crystal  symmetry  case  method  remark  result
YPd2Al  P63/mmc  at 9 GPa  LDA+SOC  -  density of states within about 0.2 eV of the Fermi level 0.541 states/eV per atom
IrPt  P4/nmm  -  MS1  -  density of states within about 0.2 eV of the Fermi level 1.008 states/eV per atom; mean Fermi velocity 4.919 10⁵ m/s
WAl  P-6m2  -  SG4  -  density of states within about 0.2 eV of the Fermi level 0.605 states/eV per atom; mean Fermi velocity 6.357 10⁵ m/s
SrCdSn  P63mc  -  DFT (LDA)  -  density of states within about 0.2 eV of the Fermi level 0.105 states/eV per atom
Ti  P6/mmm  -  DFT-PBEsol  doubtful: the average over energy may be far from the value at the Fermi level itself, and can even change the other way  density of states within about 0.2 eV of the Fermi level 0.992 states/eV per atom
V3Co2Ir  C2/m  -  OFR2  -  density of states within about 0.2 eV of the Fermi level 1.114 states/eV per atom
TiMo2S4Se2  P-3m1  -  vdW-DF-cx  -  density of states within about 0.2 eV of the Fermi level 0.453 states/eV per atom
La2Pd3Ge  R-3m  -  hybrid DFT (HSE06)  -  density of states within about 0.2 eV of the Fermi level 0.527 states/eV per atom
La2AsSe  R-3m  -  DFT (r2SCAN)  -  density of states within about 0.2 eV of the Fermi level 0.398 states/eV per atom; mean Fermi velocity 6.317 10⁵ m/s; Drude plasma energy (mean over directions) 4.246 eV; Drude plasma energy (in the basal plane) 4.272 eV; Drude plasma energy (along c) 4.193 eV; resistivity times mean free path, ρλ (mean over directions) 19.53 10⁻¹⁶ Ω m²
Mo3HfCN3  P4mm  -  MS1  -  density of states within about 0.2 eV of the Fermi level 0.469 states/eV per atom
TiMn2Ga  Fm-3m  (001) in-plane biaxial strain of +1.2%  MGGAC  doubtful  density of states within about 0.2 eV of the Fermi level 0.685 states/eV per atom; mean Fermi velocity 4.255 10⁵ m/s; spin polarisation near the Fermi level -32.11 %; largest spin moment on one atom 3.421 μB
RuPtGaGe  F-43m  -  hybrid DFT (HSE06)  -  density of states within about 0.2 eV of the Fermi level 0.825 states/eV per atom; mean Fermi velocity 3.598 10⁵ m/s
Au3InSb2  I4/mmm  +3.6% shear strain between [100] and [001]  hybrid DFT (HSE06)  -  density of states within about 0.2 eV of the Fermi level 0.315 states/eV per atom
Hf2GaC  R-3m  -  hybrid DFT (HSE06)  -  density of states within about 0.2 eV of the Fermi level 0.231 states/eV per atom; mean Fermi velocity 7.246 10⁵ m/s
Ni2AuCd  P4/mmm  uniaxially strained by +1% along [100], zero transverse strain  DFT (r2SCAN)  -  density of states within about 0.2 eV of the Fermi level 0.987 states/eV per atom; mean Fermi velocity 2.890 10⁵ m/s; energy relative to the unstrained cell 0.914 meV/atom; uniaxial stress, positive in tension 2.099 GPa
Ta4VN5  P-6m2  -  DFT (r2SCAN)  -  density of states within about 0.2 eV of the Fermi level 0.045 states/eV per atom